DFT results

| Crystal | Space group | System | Theory | Remark | Result |
|---|---|---|---|---|---|
| (110) Zr5Mo surface | P4/mmm | d_slab = 9.3 Å | HSE06 hybrid DFT | - | mean density of states in a window of roughly ±0.2 eV centred on EF 0.794 states/eV per atom |
| MgAg2SiS4 | I-42m | neutral Mg_Si defect, 32-atom cell, μi = μi(pure element) | DFT (PBEsol) | doubtful | formation energy E_f 0.96 eV |
| SrO2 | - | (100)-oriented slab, thickness ≈ 10 Å, Se substituted for the outermost O | HISS | - | EA 2.87 eV |
| (101) Y3Ru2Zn surface | P4/mmm | d_slab = 12.9 Å | HSE06 hybrid DFT | - | mean density of states in a window of roughly ±0.2 eV centred on EF 0.475 states/eV per atom |
| CsBaIrH6 | F-43m | neutral Ba interstitial, 72-atom cell | DFT (PBEsol) | - | computed maximum bandgap in the neighbourhood of the Fermi energy 2.612 eV; computed energy gap between occupied and unoccupied states 0.000 eV |
| (11-20) HCoOCl surface | P6_3mc | d_slab = 8.2 Å | HISS | - | total magnetic moment per atom 0.75 μ_B/atom |
| La3Ag2Zn | P4/mmm | - | DFT-LDA | - | computed bandgap 0.00 eV |
| B7N5P2 | R3m | - | DFT (PBEsol) | - | lattice parameter along the a axis 2.717 Å; lattice constant c 48.15 Å |
| (010) SrZrO3 surface | C2/c | d_slab = 10.0 Å | HSE12 | - | computed bandgap 4.55 eV |
| Rb2CdF2Cl2 | - | (100) film, about 9 Å thick (on the ordered crystal's own axes), with Cu for the outermost Cd | vdW-DF-cx | - | largest local spin magnetic moment μ_spin 0.117 μ_B |
| SnSi3 | P1 | neutral Sn vacancy (site 2 of 2), 32-atom cell, Sn-rich | HSE06 hybrid DFT | doubtful: it includes the strain energy of another functional's geometry | formation energy E_f 3.87 eV |
| (001) SrV2O6 surface | C2/c | d_slab = 8.4 Å | PET-OMat-S (machine-learned potential) | - | E_surf 0.41 J m⁻² |
| Mg3Zn3B2N6 | I4mm | - | DFT (PBEsol) | - | mean density of states in a window of roughly ±0.4 eV centred on EF 0.123 states/eV per atom; excess enthalpy over a mechanical mixture of P4/mmm Mg3BN3 and P4/mmm Zn3BN3 -23.87 meV per atom |
| AgTeF6 | Fm-3m | neutral Ag vacancy, 32-atom cell | r²SCAN+SOC | - | mean density of states in a window of roughly ±0.4 eV centred on EF 0.194 states/eV per atom |
| (010) CdHg4ZnS6 surface | Cm | d_slab = 12.2 Å | HISS | - | computed minimum direct band gap 2.038 eV |
| Ti5IrGa2 | I4/mmm | Al_Ga defect, 12.5% Al doping | r2SCAN meta-GGA | - | lattice parameter along the a axis 4.540 Å; lattice constant c 12.04 Å; avg. dopant–NN distance (14 neighbors) 2.922 Å; lattice volume change on a per-atom basis 0.243 % |